Calculations on Ag₂Al₂SO₃ (Pc) with DFT-HSE06 yield an average distance from O to its 2 nearest neighbors of 1.740 Å and an average distance from S to its 2 nearest neighbors of 2.320 Å.
With DFT-r2SCAN, we obtain for Ba₃Sc₂ZrSO₈ (C2/m) an average distance from O to its 2 nearest neighbors of 2.106 Å and an average distance from S to its 2 nearest neighbors of 2.569 Å.